clean Cu(111), surface Cu atom (bonded to H and 9 Cu, and to Si of the adsorbate; 0.1 Å above the adsorbate-free surface's top heavy atom) beside reacted SiH3Cl (split into ClH2Si (on Cu) and H (on Cu)), adsorbate coverage of 1.14 per nm²
functional: r2SCAN ΔSCF on r2SCAN+rVV10 geometries
remark: its lab check passed, but had no case like this; other products may be lower
core-level Cu 2p3/2 binding energy (from the Fermi level, calibrated to one measured line): 933.09 eV
core-level Cu 2p3/2 binding-energy shift (relative to the substrate's own line): 0.29 eV
initial-state part of the Cu 2p3/2 shift (relative to the substrate's own line): 0.37 eV
final-state (screening) part of the Cu 2p3/2 shift (relative to the substrate's own line): -0.08 eV